First-principles data

α-cristobalite SiO2(101) with a single-silanol density of 4.9 nm⁻², band of the Si-O stretch of OH bonded to Si (mixed with the motion of the slab's own bonds; the lower in wavenumber of 2 such; 2 modes per cell) at the reacting site after the step O-H* + SiMe3(NEt2) → O-SiMe2(NEt2)* + CH4, 1.6 nm² per periodic cell by r2SCAN+rVV10 (remark: such values missed their lab check in r2SCAN+rVV10; the product may have lower forms) => lowest harmonic normal-mode frequency within the band 906 1/cm, maximum harmonic wavenumber among the band's modes 913 1/cm